With HSE06 ΔSCF, we obtain for an O atom (bonded to 3 Hf at 2.03 to 2.14 Å; 2.8 Å from the defect's centre; 7.2 Å into the amorphous HfO2 from the interface) at an O vacancy (charge 0; 6.6 Å into the amorphous HfO2 from the interface) in a stack of (001)Si/HfO$_{2}$ structure (remark: atoms' shifts narrowly missed their lab check; one small model of the interface) an E$_{B}$ − ⟨E$_{B}$⟩ for O 1s (average taken inside the amorphous HfO$_{2}$ without the defect) of -0.31 eV.
Calculations on an O atom (of a hydroxyl; neighbours Zn at 2.00 Å (which has 3 O), Zn at 2.10 Å (4 O), Zn at 2.20 Å (5 O); H at 0.990 Å; 0.99 Å from the defect) at interstitial H (charge -1; as a hydroxyl; nearest metals Zn at 2.3 Å, Zn at 2.4 Å, Zn at 2.6 Å, Ga at 2.6 Å and Zn at 2.6 Å) in a-GaZnO (Ga:Zn = 1:5) with LAK ΔSCF on r²SCAN geometries (remark: a learned potential made the glass; metals trap two of the electrons, and in HSE06 such forms are almost never as stable as charge +1; includes a lasting rearrangement of the glass; without the cell's charged background, about 0.2 eV higher per unit of positive charge) yield a ΔE$_{B}$(O 1s) with respect to the pristine-film O average of 0.85 eV.
With LAK ΔSCF on r²SCAN geometries, we obtain for an O atom (neighbours Ga at 1.86 Å (which has 5 O), Ga at 1.92 Å (6 O), Ga at 1.95 Å (5 O)) in a-Ga$_{2}$O$_{3}$ (non-defective cell, melt-quench realization 7) (remark: not checked against measurements; a learned potential made the glass) a ΔE$_{B}$(O 1s) with respect to the pristine-film O average of -1.02 eV.
Calculations on an O atom (bonded to 3 Si at 1.75 to 1.89 Å; 1.8 Å from the defect's centre; 1.4 Å into the amorphous SiO2 from the interface) at a Si dangling bond (backed by three O) (charge +1; 1.0 Å into the amorphous SiO2 from the interface) in a stack of SiO2 on Si(111) (model 2) with HSE06 ΔSCF (remark: atoms' shifts narrowly missed their lab check; one small model of the interface) yield an E$_{B}$ − ⟨E$_{B}$⟩ for O 1s (average taken inside the amorphous SiO$_{2}$ without the defect) of 1.70 eV.
Calculations on an O atom (neighbours Zn at 2.06 Å (which has 4 O), In at 2.17 Å (5 O), In at 2.22 Å (6 O), In at 2.33 Å (5 O); 2.49 Å from the defect) at an O vacancy (charge 0; the missing O was bonded to 3 In and 1 Zn; nearest metals In at 2.1 Å, Zn at 2.1 Å, In at 2.1 Å, In at 2.4 Å and In at 3.8 Å) in a-InZnO (In:Zn = 5:1) with HSE06 ΔSCF on r²SCAN geometries (remark: not checked against measurements; a learned potential made the glass; it may ionize in a larger cell) yield a ΔE$_{B}$(O 1s) with respect to the pristine-film O average of 0.33 eV.
With LAK ΔSCF on r²SCAN geometries, we obtain for an O atom (neighbours Zn at 2.03 Å (which has 4 O), Zn at 2.14 Å (4 O), In at 2.16 Å (5 O), In at 2.18 Å (6 O); 2.6 Å from the defect) at an O vacancy holding one H (charge -1; as H on metal; the missing O was bonded to 3 In and 1 Zn; nearest metals In at 2.1 Å, In at 2.1 Å, In at 2.4 Å, Zn at 2.4 Å and Zn at 3.0 Å) in a-InGaZnO$_{4}$ (remark: not checked against measurements; a learned potential made the glass; it may ionize in a larger cell; metals trap two of the electrons, and in HSE06 such forms are almost never as stable as charge +1; without the cell's charged background, about 0.2 eV higher per unit of positive charge) a ΔE$_{B}$(O 1s) with respect to the pristine-film O average of -0.87 eV.
Calculations on Al on Hf's site next to Y on Hf's site in HfZrO4 (space group Pc) (polar orthorhombic phase, Hf and Zr in alternate (001) planes, charge -2, atom: O with 1 Al at 2.00 Å, 2 Zr at 2.08 to 2.22 Å and 1 Y at 2.45 Å, 2.0 Å from the defect) with HSE06 ΔSCF on r²SCAN geometries (remark: such values missed their lab check) yield an O 1s binding energy shift with respect to the corresponding site in the pristine bulk of -0.75 eV and an O 1s core-level binding energy shift relative to the average over O sites in the perfect crystal of -0.50 eV.
Calculations on an O atom (neighbours Ga at 1.86 Å (which has 4 O), In at 2.05 Å (5 O), In at 2.16 Å (5 O)) in amorphous 1:4:1 indium-gallium-zinc oxide (non-defective cell, melt-quench realization 7) with LAK ΔSCF on r²SCAN geometries (remark: not checked against measurements; a learned potential made the glass) yield a ΔE$_{B}$(O 1s) with respect to the pristine-film O average of 0.05 eV.
With HSE06 ΔSCF on r²SCAN geometries, we obtain for an yttrium–yttrium defect pair ($\mathrm{Y_{Zr}}$–$\mathrm{Y_{Zr}}$) in m-ZrO$_{2}$ (charge 0, atom: O with 1 O at 1.49 Å, 1 Zr at 2.21 Å and 1 Y at 2.23 Å, 2.2 Å from the defect) (remark: such values missed their lab check) an O 1s binding energy shift with respect to the corresponding site in the pristine bulk of 2.66 eV and an O 1s core-level binding energy shift relative to the average over O sites in the perfect crystal of 2.41 eV.
Calculations on a fluorine–aluminum defect pair ($\mathrm{F_{O}}$–$\mathrm{Al_{Ge}}$) in alpha-quartz GeO$_{2}$ (space group P3$_{1}$21, #152) (charge 0, atom: O with 1 Al at 1.70 Å and 1 Ge at 1.72 Å, 1.7 Å from the defect) with HSE06 ΔSCF on r²SCAN geometries (remark: such values missed their lab check) yield an E$_{B}$(O 1s) − E$_{B}$(O 1s, perfect crystal) of -0.80 eV.
Calculations on an O atom (bonded to H and C; donating an H bond to O) of intact adsorbed hexafluoroacetylacetone (enol) on fluorinated wurtzite ZnO(10-10), with 11.9 F per nm² (coverage 0.75 per nm²) with PBEsol ΔSCF on r²SCAN+rVV10 geometries (remark: not checked against measurements; the surface is metastable, as it has a lower form; at best metastable, as a reacted form is lower; a bond of the surface opens; less sure, as electrons probably drifted into a level that the hole pulls down) yield an oxygen 1s core-level binding-energy shift relative to O bonded to H and C in gaseous Hhfac of 0.26 eV.
Calculations on an O atom (of a hydroxyl; neighbours Ga at 2.02 Å (which has 5 O), In at 2.11 Å (5 O); H at 0.979 Å; 0.98 Å from the defect) at interstitial H (charge -1; as a hydroxyl; nearest metals Ga at 2.4 Å, Ga at 2.5 Å, In at 2.6 Å, Ga at 3.0 Å and Ga at 3.1 Å) in a-InGaO (In:Ga = 1:5) with LAK ΔSCF on r²SCAN geometries (remark: a learned potential made the glass; metals trap two of the electrons, and in HSE06 such forms are almost never as stable as charge +1; without the cell's charged background, about 0.2 eV higher per unit of positive charge) yield a ΔE$_{B}$(O 1s) with respect to the pristine-film O average of 0.56 eV.
Calculations on iridium replacing titanium ($\mathrm{Ir_{Ti}}$) in antiferrodistortive SrTiO$_{3}$ (charge -1, atom: O with 1 Ti at 1.88 Å, 1 Ir at 2.01 Å and 4 Sr at 2.68 to 2.85 Å, 2.0 Å from the defect) with HSE06 ΔSCF on r²SCAN geometries (remark: such values missed their lab check) yield an O 1s binding energy shift with respect to the corresponding site in the pristine bulk of 0.34 eV and an O 1s core-level binding energy shift relative to the average over O sites in the perfect crystal of 0.34 eV.
Calculations on an O atom (neighbours Zn at 1.94 Å (which has 5 O), In at 2.08 Å (6 O), In at 2.08 Å (5 O); 3.18 Å from the defect) at an O vacancy holding one H (charge -1; as H on metal; the missing O was bonded to 3 Zn; nearest metals Zn at 1.7 Å, Zn at 1.7 Å, Zn at 2.8 Å, Zn at 3.1 Å and In at 3.1 Å) in a-InZnO (In:Zn = 1:2) with HSE06 ΔSCF on r²SCAN geometries (remark: not checked against measurements; a learned potential made the glass; it may ionize in a larger cell; metals trap two of the electrons, and in HSE06 such forms are almost never as stable as charge +1; includes a lasting rearrangement of the glass; without the cell's charged background, about 0.2 eV higher per unit of positive charge) yield a ΔE$_{B}$(O 1s) with respect to the pristine-film O average of -0.61 eV.
With HSE06 ΔSCF on r²SCAN geometries, we obtain for a hydroxyl's O at interstitial H (charge -1; with two electrons trapped on metals) in amorphous In-Zn oxide (In:Zn = 1:1) (remark: a learned potential made the glass; without the cell's charged background, about 0.2 eV higher per unit of positive charge; most sites may ionize in a larger cell; some sites aren't minima in HSE06; most sites include a lasting rearrangement of the glass; most sites are probably less stable than at charge +1) an O 1s core-level binding energy shift relative to the O average in the defect-free film, averaged over the 3 sites bonded to 1 In and 2 Zn of 0.98 eV and a mean O 1s core-level binding-energy shift over the 4 sites bonded to 3 Zn (relative to the O mean in the defect-free film) of 1.27 eV.
Calculations on an O atom (in HO2; bonded to H and O, and to Hf of the surface; donating an H bond to O) of reacted H2O2 (split into HO2 (on Hf) and H (on O)) on bare, unpassivated (001) surface of the monoclinic polymorph of HfO$_{2}$ (adsorbed at a surface density of 0.95 × 10¹⁴ per cm²) with PBEsol ΔSCF on r²SCAN+rVV10 geometries (remark: not checked against measurements; the surface is metastable, as it has a lower form; other products may be lower; less sure, as electrons probably drifted into a level that the hole pulls down) yield an O 1s BE shift (ref. O bound to H and O in H$_{2}$O$_{2}$ gas) of -1.77 eV.
Calculations on an O atom (bonded to 3 Al at 1.76 to 2.04 Å; 2.1 Å from the defect's centre; 3.1 Å into the amorphous Al2O3 from the interface at the Ga face (0001) of Al0.25Ga0.75N) at an O vacancy (charge +2; 3.6 Å into the amorphous Al2O3 from the interface at the Ga face (0001) of Al0.25Ga0.75N) in a stack of Al$_{0.25}$Ga$_{0.75}$N(0001)–Al$_{2}$O$_{3}$ interface structure with r²SCAN ΔSCF on HSE06 geometries (remark: atoms' shifts narrowly missed their lab check; one small model of the interface; the glass has partly ordered; includes a wider rearrangement of the stack) yield an E$_{B}$ − ⟨E$_{B}$⟩ for O 1s (average taken inside the amorphous Al$_{2}$O$_{3}$ without the defect) of 0.44 eV.
Calculations on an O atom (bonded to C, and to Al of the surface) of intact adsorbed acetic acid on bare, unpassivated amorphous Al$_{2}$O$_{3}$ (adsorbed at a surface density of 0.90 × 10¹⁴ per cm²) with HSE06 ΔSCF on r²SCAN+rVV10 geometries (remark: not checked against measurements; one small patch, and a learned potential made the glass; at best metastable, as a reacted form is lower) yield an O 1s core-electron binding energy shift (ΔCEBE) relative to O bound to C in an isolated AcOH molecule of 1.21 eV.
Calculations on an O atom (bonded to 2 Si at 1.61 to 1.62 Å with an angle of 142°; 4.8 Å from the defect's centre; 1.1 Å into the amorphous SiO2 from the Si0.75Ge0.25/SiO2 interface at the channel's upper face) at a Si vacancy with added 3 H (charge +1; 2.9 Å into the Si0.75Ge0.25 from the Si0.75Ge0.25/SiO2 interface at the channel's upper face) in a stack of HfO$_{2}$/SiO$_{2}$ bilayer on (001)-oriented Si$_{0.75}$Ge$_{0.25}$ epitaxially strained to the Si lattice with PBEsol ΔSCF on HSE06 geometries (remark: atoms' shifts narrowly missed their lab check; one small model of the interface; the alloy is an ordered stand-in) yield an O 1s core-level shift relative to the mean binding energy inside the defect-free amorphous SiO$_{2}$ on the channel's upper face of -0.48 eV, an initial-state part of the O 1s shift relative to the mean line inside the amorphous SiO$_{2}$ on the channel's upper face without the defect of 0.01 eV and a final-state part of the O 1s CLS referenced to the defect-free amorphous SiO$_{2}$ mean line on the channel's upper face of -0.49 eV.
With HSE06 ΔSCF, we obtain for an O atom (bonded to 1 N at 1.48 Å and 2 Al at 1.83 to 1.96 Å; bonded to the added N; 1.3 Å into the amorphous Al2O3 from the interface) at an O vacancy with added N (charge +4; spin moment 1 μB; 0.4 Å into the amorphous Al2O3 from the interface) in a stack of amorphous Al2O3 on amorphous InGaZnO4 (remark: atoms' shifts narrowly missed their lab check; one small model of the interface; the mean of any spin-split line; includes a wider rearrangement of the stack; an unsure alignment; atoms move off their sites; the passivant doesn't stay bonded at the defect) an E$_{B}$ − ⟨E$_{B}$⟩ for O 1s (average taken inside the amorphous Al$_{2}$O$_{3}$ without the defect) of 2.71 eV.
With PBEsol ΔSCF on r²SCAN geometries, we obtain for a vacancy–silicon defect pair ($\mathrm{V_{O}}$–$\mathrm{Si_{La}}$) in hexagonal La$_{2}$O$_{3}$ (charge +3, on the O site with 6 La at 2.73 Å and the O site with 4 La at 2.37 to 2.45 Å, atom: O with 1 Si at 1.66 Å and 3 La at 2.57 to 3.16 Å, 1.7 Å from the defect) (remark: such values missed their lab check) an O 1s binding energy shift with respect to the corresponding site in the pristine bulk of 1.22 eV and an O 1s core-level binding energy shift relative to the average over O sites in the perfect crystal of 1.34 eV.
With HSE06 ΔSCF, we obtain for an O atom (bonded to 1 H at 1.03 Å and 2 Si at 1.72 to 1.74 Å; bonded to the added H; 3.4 Å into the amorphous SiO2 from the interface) at interstitial H (charge +1; 4.1 Å into the amorphous SiO2 from the interface) in a stack of bilayer of a-SiO$_{2}$ on top of a-InGaZnO$_{4}$ (remark: atoms' shifts narrowly missed their lab check; one small model of the interface; includes this model's interface dipole) an E$_{B}$ − ⟨E$_{B}$⟩ for O 1s (average taken inside the amorphous InGaZnO$_{4}$ without the defect) of 4.67 eV.
Calculations on an O atom (neighbours Zn at 1.85 Å (which has 4 O), Zn at 1.94 Å (5 O), In at 2.16 Å (4 O); 3.3 Å from the defect) at an O vacancy holding one H (charge -1; as H on metal; the missing O was bonded to 3 In; nearest metals In at 2.1 Å, In at 2.6 Å, In at 2.6 Å, Ga at 2.6 Å and Ga at 3.1 Å) in amorphous In-Ga-Zn oxide (In:Ga:Zn = 2:1:3) with HSE06 ΔSCF on r²SCAN geometries (remark: not checked against measurements; a learned potential made the glass; the structure isn't a minimum in HSE06; it may ionize in a larger cell; metals trap two of the electrons, and in HSE06 such forms are almost never as stable as charge +1; without the cell's charged background, about 0.2 eV higher per unit of positive charge) yield a ΔE$_{B}$(O 1s) with respect to the pristine-film O average of -0.95 eV.
Calculations on an O atom (neighbours Zn at 2.02 Å (which has 4 O), In at 2.10 Å (5 O), In at 2.25 Å (6 O), In at 2.28 Å (6 O); 2.65 Å from the defect) at an O vacancy holding one H (charge +1; as H on metal; the missing O was bonded to 3 In and 1 Zn; nearest metals In at 2.0 Å, Zn at 2.2 Å, In at 2.2 Å, In at 2.7 Å and Zn at 3.3 Å) in amorphous In-Zn oxide (In:Zn = 2:1) with r²SCAN ΔSCF (remark: not checked against measurements; a learned potential made the glass; without the cell's charged background, about 0.2 eV higher per unit of positive charge) yield a ΔE$_{B}$(O 1s) with respect to the pristine-film O average of 0.39 eV.